DFT (r2SCAN) run on KCuC2 [P42/mmc] finished: formation energy from the elements = 0.2 eV/atom
DFT (r2SCAN) run on K2TaSbO6 [Fm-3m] finished: DOS effective mass md* of the conduction band = 0.76 m0, effective density of states for electrons at room temperature = 1.6e+19 cm⁻³, energy difference between the first and second conduction bands = 1.08 eV, effective mass of holes = 1.9 m0, valence-band density-of-states effective mass = 7.3 m0, VB effective density of states at room temperature = 4.9e+20 cm⁻³
DFT (r2SCAN) run on Ca2LaPd [Pnma] finished: size of the La NMR quadrupolar coupling CQ = 17.4 MHz, La NQR frequency ν_NQR (highest line) = 3.66 MHz, Vzz(Pd) = -10.1 ×10²¹ V/m², electric field gradient asymmetry η at the palladium nucleus = 0.68, size of the Pd NMR quadrupolar coupling CQ = 161 MHz, Pd NQR frequency ν_NQR (highest line) = 44.8 MHz
DFT (r2SCAN) run on V3Ni2Pd2As4 [Pm] finished: As 4s electron count per atom (filled states) = 1.6, mean energy of the filled arsenic 4s states measured from the Fermi level = -12.26 eV, As 4p electron count per atom (filled states) = 3.8, mean energy of the filled arsenic 4p states measured from the Fermi level = -4.49 eV
DFT (r2SCAN) run on Cr3V [P4/mmm] finished: magnetic moment per atom = 0.1 μB/atom
DFT (r2SCAN) run on AgAl4La5 [P4/mmm] finished: R at λ = 450 nm = 65 %, R at λ = 550 nm = 56 %, R at λ = 633 nm = 62 %, R at λ = 650 nm = 62 %
DFT (r2SCAN) run on CoFeIr2 [I-4m2] finished: formation energy from the elements = 0.0 eV/atom
DFT (r2SCAN) run on MnNa2Se4Y [P2/m] finished: density of states at the Fermi level = 0.22 per eV per atom
DFT (r2SCAN) run on Co3NiTi4 [R-3m] finished: average Ti Bader charge = 1.31 e, average Co Bader charge = -1.31 e, average Ni Bader charge = -1.33 e
DFT (r2SCAN) run on HfSb4Zr3 [P3m1] finished: Fermi-level density of states g(EF) in the presence of SOC = 0.40 per eV per atom
r2SCAN+rVV10 run on CsGeS4Sm [P2_12_12_1] finished: V/N = 28 Å^3/atom
DFT (r2SCAN) run on Au2MnPd6 [P-1] finished: average Bader volume per Mn atom = 10.9 Å³, average Bader volume per Pd atom = 15.6 Å³, average Bader volume per Au atom = 17.5 Å³
DFT (r2SCAN) run on CrGeIr2 [I4/mmm], 193Ir Mössbauer spectrum finished: Ir Mössbauer isomer shift with respect to iridium metal = -0.33 mm/s
r2SCAN+rVV10 run on KPdSe3U [Cmcm] finished: calculated Eg = 0.3 eV
DFT (r2SCAN) run on O4PbTi [I4_1md] finished: Pb 6s electron count per atom (filled states) = 0.9, mean energy of the filled lead 6s states measured from the valence band edge = -7.19 eV, Pb 6p electron count per atom (filled states) = 0.8, mean energy of the filled lead 6p states measured from the valence band edge = -3.72 eV, Ti 3d electron count per atom (filled states) = 1.9, mean energy of the filled titanium 3d states measured from the valence band edge = -3.12 eV
r2SCAN+rVV10 run on Ba2Bi4In2La [C2/m] finished: partial DOS of Ba 5d states at EF per eV and Ba atom = 0.35, partial DOS of La 5d states at EF per eV and La atom = 0.41, partial DOS of La 4f states at EF per eV and La atom = 0.075, partial DOS of In 5s states at EF per eV and In atom = 0.37, partial DOS of In 5p states at EF per eV and In atom = 0.13, partial DOS of Bi 6s states at EF per eV and Bi atom = 0.018
DFT (r2SCAN) run on Ni3Th7 [P6_3mc] finished: imaginary part of the dielectric constant due to interband transitions at 0.5 eV = 173, imaginary part of the dielectric constant due to interband transitions at 0.75 eV = 110, imaginary part of the dielectric constant due to interband transitions at 1 eV = 85, imaginary part of the dielectric constant due to interband transitions at 1.25 eV = 61, imaginary part of the dielectric constant due to interband transitions at 1.5 eV = 44, imaginary part of the dielectric constant due to interband transitions at 2 eV = 27
hybrid DFT (HSE06) run on Ba2MnS4 [Pnma] finished: calculated spin-resolved band gap (one channel) = 3.03 eV
DFT (r2SCAN) run on As2C2NbV3 [P3m1] finished: V–C nearest-neighbor distance = 2.08 Å, Nb–C nearest-neighbor distance = 2.20 Å, V–As nearest-neighbor distance = 2.53 Å
DFT (r2SCAN) run on Ti2IrSi2 [P4/mbm] finished: Fermi-level density of states g(EF) in the presence of SOC = 0.54 per eV per atom, E_coh (SOC) = 5.95 eV/atom
r2SCAN+rVV10 run on CuFr2O2 [I4/mmm] finished: dip position in the reflection spectrum = 510 nm, reflectance at the dip = 5 %
r2SCAN+U+rVV10 run on Li4VI6F [Cm] finished: average Li Bader charge = 0.91 e, average V Bader charge = 1.45 e, average I Bader charge = -0.69 e, average F Bader charge = -0.96 e
DFT (r2SCAN) run on Ba2PdSr4 [P2/m] finished: size of the Pd NMR quadrupolar coupling CQ = 35.8 MHz, Pd NQR frequency ν_NQR (highest line) = 9.54 MHz
r2SCAN+rVV10 run on K3S6Th2Y [C2/m] finished: Y–S nearest-neighbor distance = 2.80 Å, Th–S nearest-neighbor distance = 2.84 Å, K–S nearest-neighbor distance = 3.14 Å
DFT (r2SCAN) run on Bi2Rh2VY [Pmn2_1] finished: hole effective mass along the a axis = 0.55 m0, mh* (∥ c) = 0.92 m0, hole effective mass along b = 15 m0
r2SCAN+rVV10 run on K2Zn2SbAs [P-6m2] finished: calculated Eg = 0.1 eV
DFT (r2SCAN) run on In6Sr2Zn3 [P-62m] finished: partial DOS of Sr 4d states at EF per eV and Sr atom = 0.46, partial DOS of Zn 3d states at EF per eV and Zn atom = 0.008, partial DOS of In 5s states at EF per eV and In atom = 0.039, partial DOS of In 5p states at EF per eV and In atom = 0.26
DFT (r2SCAN) run on V6MoSi [Pm-3] (remark: metallic, and in good metals electrons carry most of the heat) finished: bulk-to-shear modulus ratio = 2.76, longitudinal sound velocity = 6.77 km/s, vt = 3.35 km/s, Debye velocity = 3.76 km/s, Debye temperature = 471 K, glass limit of κ_lat = 1.3 W/(m K)
r2SCAN+rVV10 shifted to the HSE06 gap run on AlPSe3 [C2/m] finished: long-wavelength limit of the optical refractive index n∞ = 2.55, high-frequency dielectric constant ε∞ = 6.52, index of refraction at 589 nm = 2.75, long-wavelength birefringence = 0.377, refractive-index anisotropy at 589 nm = 0.510, absorption threshold for vertical transitions at α = 1 μm⁻¹ = 1.66 eV
r2SCAN+SOC run on CoNiPt4 [P4/mmm] finished: magnetocrystalline anisotropy constant = -4.92 MJ/m³, MCA energy = -1.3 meV per magnetic atom, spin magnetisation = 0.62 T
DFT (r2SCAN) run on IrSi2V2 [P4/mbm] finished: incompressibility = 183 GPa
DFT (r2SCAN) run on K4InO3 [P-1] finished: K 3p electron count per atom (filled states) = 5.9, mean energy of the filled potassium 3p states measured from the valence band edge = -13.76 eV, In 5s electron count per atom (filled states) = 0.8, mean energy of the filled indium 5s states measured from the valence band edge = -4.39 eV, In 5p electron count per atom (filled states) = 1.1, mean energy of the filled indium 5p states measured from the valence band edge = -2.04 eV